Simulation summary

Formula & Symmetry & System & Method & Result \\
\hline
Zr2N2O & I4/mmm & (101) surface, 11.3 Å film & HISS & computed direct band gap 4.114 eV \\
Ti$_{5}$Ge$_{3}$ & Fmmm & - & r2SCAN+D3(BJ)-ATM & average DOS within approximately ±0.4 eV of the Fermi level 0.970 states/eV per atom \\
PdAu4Ag3 & - & (100) film, about 10 Å thick ({110} on the underlying tetragonal axes), with Cu for the outermost Ag & PBEsol & work function φ 5.04 eV \\
Ta$_{12}$MoW$_{5}$ & Cm & middle pair & PET-OMat-S (machine-learned potential) & defect–defect interaction energy (negative if attractive) 0.002 eV \\